| formula | system | method | remark | result |
|---|---|---|---|---|
| gaseous AlH2I | name: dihydridoiodoaluminium | r2SCAN-D4//ωB97X-D3(BJ) | not checked against measurements | EA_vert 0.51 eV; adiabatic electron affinity E$_{ea}$ 1.04 eV; anion VDE 1.84 eV |
| gaseous TiI3 | name: titanium triiodide | PBE0-D3(BJ)//ωB97X-D3(BJ) | not checked against measurements; probably a little low, as the bonds to iodine come out too short | EA_vert 2.12 eV; anion VDE 2.78 eV |
| gaseous CuH(dmap) | name: (1-dimethylamino-2-propoxo)hydridocopper | B2GP-PLYP-D3(BJ)//ωB97X-D3(BJ) | not checked against measurements; the double hybrid and the other functionals disagree | EA_vert 1.84 eV; anion VDE 2.96 eV |
| gaseous Ni(MeCp)F | name: fluoro(methylcyclopentadienyl)nickel | B2GP-PLYP-D3(BJ)//ωB97X-D3(BJ) | not checked against measurements; the double hybrid and the other functionals disagree | EA_vert 1.56 eV; adiabatic electron affinity E$_{ea}$ 1.81 eV; anion VDE 2.44 eV |
| gaseous Ir(PF3) | name: (trifluorophosphine)iridium | PBE0-D3(BJ)//ωB97X-D3(BJ) | not checked against measurements; includes a large, rough spin-orbit shift | EA_vert 0.96 eV |
| gaseous CrO2Br | name: bromodioxochromium | B2GP-PLYP-D3(BJ)//ωB97X-D3(BJ) | not checked against measurements; spin-contaminated | EA_vert 2.56 eV; adiabatic electron affinity E$_{ea}$ 3.03 eV |
| gaseous GeBr2I | name: dibromoiodogermyl radical | ωB97M-V//ωB97X-D3(BJ) | not checked against measurements; probably a little low, as the bonds to iodine come out too short | EA_vert 3.01 eV; anion VDE 4.25 eV |
| gaseous IrO2I2 | name: diiododioxoiridium | B2GP-PLYP-D3(BJ)//ωB97X-D3(BJ) | not checked against measurements; spin-contaminated; probably a little low, as the bonds to iodine come out too short | EA_vert 2.94 eV |
| gaseous GaOI | name: iodooxogallium | CCSD(T)//ωB97X-D3(BJ) | not checked against measurements; probably a little low, as the bonds to iodine come out too short | EA_vert 0.82 eV; anion VDE 2.70 eV |
| gaseous WCl5(OEt) | name: pentachloro(ethoxo)tungsten | ωB97M-V//ωB97X-D3(BJ) | not checked against measurements; far from the other functionals | EA_vert 3.74 eV; adiabatic electron affinity E$_{ea}$ 3.99 eV; anion VDE 4.17 eV |
| gaseous Cu(OMe)2 | name: dimethoxocopper | PBE0-D3(BJ)//ωB97X-D3(BJ) | not checked against measurements; the double hybrid and the other functionals disagree | EA_vert 1.99 eV; adiabatic electron affinity E$_{ea}$ 2.29 eV; anion VDE 2.72 eV |
| gaseous S2F10 | name: disulfur decafluoride | B2GP-PLYP-D3(BJ)//ωB97X-D3(BJ) | not checked against measurements | EA_vert 1.27 eV; anion VDE 4.74 eV |